formula & system & method & remark & result \\
\hline
unpassivated a-Al$_2$O$_3$ & recoil ejection of Al from the surface, 19.55 eV Al recoil perpendicular to and away from the surface, site 1.23 Å below the outermost atom, 4 Al–O surface bonds, cell area 1.11 nm², 0 K, one run & r2SCAN molecular dynamics & a learned potential made the glass & normal kinetic energy of the Al atom at 4.62 fs 18.00 eV; normal kinetic energy of the Al atom at 9.54 fs 15.10 eV; normal kinetic energy of the Al atom at 14.04 fs 12.39 eV; normal kinetic energy of the Al atom at 20.08 fs 9.33 eV; normal kinetic energy of the Al atom at 27.04 fs 7.37 eV; normal kinetic energy of the Al atom at 33.41 fs 6.31 eV \\
initially clean Al(110) with 4.4 Cl atoms added per nm² & recoil ejection of Al from the surface, kick along the outward normal to Al, 7 Al-Al and 2 Al-Cl bonds to the surface, 2.12 Å below the highest atom, 0.90 nm² cell at 0 K, one trajectory at 10.26 eV recoil & r2SCAN molecular dynamics & - & normal kinetic energy of the Al atom at 6.36 fs 9.42 eV; normal kinetic energy of the Al atom at 13.4 fs 6.27 eV; normal kinetic energy of the Al atom at 21.08 fs 3.14 eV; normal kinetic energy of the Al atom at 34.41 fs 1.51 eV; normal kinetic energy of the Al atom at 50.57 fs 1.19 eV; normal kinetic energy of the Al atom at 68.32 fs 1.14 eV \\